crystal & space group & case & theory & result \\
\hline
Ga6 S1 Se2 Te3 & - & 2D sheet & HSE06@PBE & calculated bandgap energy 2.1 eV \\
ordered Ga$_{0.2}$Al$_{0.8}$Sb & Imm2 & - & PET-MAD-S 1.6 (machine-learned potential) & average volume per atom 29 A^3/atom \\